1. K2NiF4-type Ba2ZrO4 (0 0 1) surface, film 13.4 angstroms in thickness: HSE06@PBE EA 0.83 eV
2. 1T-platinum(IV) selenide in P-3m1, two-dimensional crystal, 1-layer: PBE EA 4.30 eV